At the r²SCAN+rVV10 level, single Zr atom on freestanding 1T-ZrS$_{2}$ monolayer with two S vacancies at nearest sites on opposite faces (at the transition state for passing through) (remark: the spin state depends on the k-mesh) shows a local magnetic moment on the Zr atom from Hirshfeld partitioning of 0.43 Bohr magnetons and a net spin moment of 0.0 Bohr magnetons.